{"formula": "Li₂HgTl", "sg": "P4/mmm", "case": "(212) slab", "xc": "r2SCAN+rVV10", "surface energy [J/m²]": 0.73}